Computed values

Formula  Space group  System  Theory  Result
rhombohedral ordered Cd₀.₅Hg₀.₅S₀.₅Te₀.₅  R3m, #160  -  DFT-LDA  lowest optical phonon at the zone centre (negative if imaginary) 19.10 cm⁻¹
rhombohedral KLaO₂  R3̄m, #166  in the unit cell of KGdO₂  r2SCAN meta-GGA  lowest optical phonon at the zone centre (negative if imaginary) 114.7 cm⁻¹
tetragonal La₂PbHfO₆  P4/mmm, #123  -  MACE-MPA-0 (machine-learned potential)  lowest optical phonon at the zone centre (negative if imaginary) -244.2 cm⁻¹
orthorhombic ordered Cd₀.₅Zn₀.₅F₂  Cmmm, #65  -  PBEsol+D3  lowest optical phonon at the zone centre (negative if imaginary) -66.81 cm⁻¹
rhombohedral ZnSnO₃  R3m, #160  -  SevenNet-l3i5+D3(BJ) (machine-learned potential)  lowest optical phonon at the zone centre (negative if imaginary) 114.2 cm⁻¹
wurtzite CdSe  P6₃mc, #186  -0.5% [0001] uniaxial strain  Stillinger-Weber (force field)  lowest optical phonon at the zone centre (negative if imaginary) 73.99 cm⁻¹
hexagonal ordered W₀.₂₅Mo₀.₇₅S₂  P6̄m2, #187  biaxially strained by +1% in the (0001) plane  PBE+D3(BJ)  lowest optical phonon at the zone centre (negative if imaginary) 21.93 cm⁻¹; mean electronic relative permittivity 12.62; long-wavelength refractive index (mean over directions) 3.553
trigonal ordered In₀.₅Ga₀.₅As  P3m1, #156  biaxially strained by -0.75% in the (112̄0) plane  PET-MAD-S 1.6 (machine-learned potential)  lowest optical phonon at the zone centre (negative if imaginary) 52.50 cm⁻¹